First-principles data

GGA-PBEsol predicts that monoclinic lithium indium gallium iodide LiIn<sub>2</sub>GaI<sub>4</sub> (P2/m) has an average volume per atom of 34.3 Å³/atom.

PET-MAD-S 1.6 (machine-learned potential) gives Ti3W2Rh (I4/mmm) (I4/mmm order with 67% unlike pairs) an incompressibility of 180 GPa.

MACE-MPA-0+D3(BJ) (machine-learned potential) predicts that trigonal cadmium mercury zinc selenide CdHgZn<sub>4</sub>Se<sub>6</sub> (P3m1) has an average volume per atom of 24.9 Å³/atom.

GGA-PBEsol predicts that monoclinic Ag<sub>2</sub>YGaGeO<sub>6</sub> (C2) (under an applied pressure of 1.5 GPa) has an average volume per atom of 13.8 Å³/atom.

GGA-PBEsol gives monoclinic Mn<sub>6</sub>Ga<sub>2</sub>Al intermetallic (C2/m) (remark: doubtful) a net spin moment of 0.25 Bohr magnetons per atom.

r²SCAN predicts that rhombohedral AlB<sub>4</sub>Sb<sub>3</sub>As<sub>2</sub> (R3m) has a calculated density of 5.341 g/cm3, a mean distance to the closest neighbouring atom of 2.228 Å, a cell parameter a of 3.674 Å, a lattice parameter c of 46.69 Å and an average distance from the Sb site to its first coordination shell of 2.265 Å.

PBEsol+SOC predicts that tetragonal Hf<sub>2</sub>CoPd<sub>9</sub> intermetallic (P4/mmm) has a density of electronic states g(E) within roughly 0.4 eV on either side of the Fermi level of 0.705 states/eV per atom, a largest on-site spin moment of 2.119 Bohr magnetons and a magnitude of the largest atomic orbital magnetic moment of 0.183 Bohr magnetons.

r²SCAN+SOC gives Pb2NiF6 (P-3m1) a largest on-site spin moment of 1.738 Bohr magnetons and a magnitude of the largest atomic orbital magnetic moment of 0.088 Bohr magnetons.